Formula; Symmetry; System; Functional; Remark; Result
C2Cr2NbRu; P4mm; -; DFT (PBE); -; volume per atom 11.3 Å3/atom
Co2IrPtSi4; Pm; 2 + 2 superlattice; MACE-MPA-0 (machine-learned potential); -; volume per atom 13.3 Å3/atom
PrTaTe; P4/nmm; -; DFT (PBEsol); -; ΔEf -0.50 eV per atom
CdI2; -; sheet, two layers, parallel, I over Cd; HSE06@PBE; -; conduction band minimum below the vacuum level 3.78 eV
PtS2 (platinum disulfide); -; freestanding sheet, two layers, parallel, S over a deeper S; PBE+D3(BJ); -; ionisation energy 5.51 eV
InS; -; sheet, two layers, turned 180°, S over S; PBE+D3(BJ); -; calculated smallest direct gap 1.570 eV
AuNiZn2; P4/mmm; -; r2SCAN meta-GGA; -; density of electronic states g(E) within roughly 0.4 eV on either side of the Fermi level 0.354 states/eV per atom
Ge2TiV; Immm; -; r2SCAN meta-GGA; -; "crystallographic density Dx 6.722 g/cm^3; ⟨dNN⟩ 2.559 Å; unit-cell edge length a 3.541 Å; lattice parameter b 4.579 Å; lattice parameter c 7.436 Å; average nearest-neighbor distance around Ge (CN = 12) 2.804 Å"
AlGaHgS4; P2; 2 + 2 superlattice; DFT (PBEsol); -; "average nearest-neighbor distance around Ga (CN = 4) 2.286 Å; average nearest-neighbor distance around Al (CN = 4) 2.265 Å"
CdMgO2; P-4m2; -; DFT (PBEsol); doubtful; static dielectric constant ε0 8.5
MoSTe; -; sheet; r²SCAN+D3(BJ); doubtful; ionisation energy 6.04 eV
Fe2NiPt; P4/mmm; 1 + 1 superlattice; RPBE; doubtful: it includes the strain energy of another functional's geometry; ΔEf -0.13 eV per atom
SeTeW; -; freestanding sheet, two layers, turned 180°, Te over Se; r2SCAN meta-GGA; doubtful; conduction band minimum below the vacuum level 4.60 eV
LaO8ScTa2; Cm; -; DFT (PBEsol); -; volume per atom 13.3 Å3/atom
Cd3S2Se2Te2Zn3; Pm; 1 + 1 superlattice; PET-OMat-S (machine-learned potential); -; volume per atom 27.3 Å3/atom
AsBaP; P6/mmm; 1 + 1 superlattice; RPBE; -; density of electronic states g(E) within roughly 0.4 eV on either side of the Fermi level 0.434 states/eV per atom